{"compound": "4H-CSi", "space_group": "P6_3mc, No. 186", "system": "F-F pair (F_i–F_i)", "method": "r2SCAN", "remark": "the host may rearrange around F_i–F_i(+2)", "binding energy ((F_i-F_i) (q = +2) from F_i (q = +1) + F_i (q = +1), energy released on pairing) [eV]": 1.57}
{"compound": "quartz-type GeO2", "system": "Hf-F pair (Hf_Ge–F_O)", "method": "HSE06", "remark": "F_O–Hf_Ge(-1) has rearranged away from the named sites", "binding energy ((F_O-Hf_Ge) (q = -1) from F_O (q = -1) + Hf_Ge (q = 0), energy released on pairing) [eV]": 0.46}